First-principles data

[PET-MAD-S 1.6 (machine-learned potential)] orthorhombic W-Ti-Ru-Ir compound W2TiRuIr4 (space group Pmm2), 2/2 superlattice: formation energy per atom = -0.41 eV atom⁻¹
[DFT-PBE] trigonal vanadium tin selenide (VSnSe4) (space group P-3m1) (remark: doubtful: it includes the strain energy of another functional's geometry): formation energy per atom = -0.41 eV atom⁻¹
[PET-OMAD-S (machine-learned potential)] SrPtAs (space group P63/mmc): formation energy per atom = -0.98 eV atom⁻¹
[DFT-PBEsol] trigonal Tl2Al2SSe3 (space group P3m1) (remark: doubtful: it includes the strain energy of another functional's geometry): formation energy per atom = -0.41 eV atom⁻¹
[MACE-MPA-0 (machine-learned potential)] tetragonal tantalum nitride (TaN) (space group I4_1md): formation energy per atom = -0.99 eV atom⁻¹ [experiment: TaN (hexagonal): formation enthalpy = -251 kJ/mol (298 K)]
[PET-MAD-S 1.6 (machine-learned potential)] chalcopyrite ZnSnSb2: formation energy per atom = -0.12 eV atom⁻¹
[PET-OMAD-S (machine-learned potential)] ScAg2Al (space group Fm-3m): formation energy per atom = -0.36 eV atom⁻¹
[PBE+D3(BJ)] trigonal HfZrBr3Cl3 (space group P31m), 1/1 superlattice: formation energy per atom = -1.73 eV atom⁻¹
[DFT-PBE] orthorhombic Ni2GeSi (space group Pmn2_1): formation energy per atom = -0.40 eV atom⁻¹
[MACE-MPA-0+D3(BJ) (machine-learned potential)] Sb2SeTe2, freestanding sheet: formation energy per atom = -0.09 eV atom⁻¹
[DFT-PBEsol] orthorhombic InAlAsP (space group Pmm2): formation energy per atom = -0.34 eV atom⁻¹
[r²SCAN+rVV10] orthorhombic lithium magnesium bismuth arsenide (Li2Mg2BiAs) (space group Pmm2), 3/3 superlattice (remark: doubtful: it includes the strain energy of another functional's geometry): formation energy per atom = -0.60 eV atom⁻¹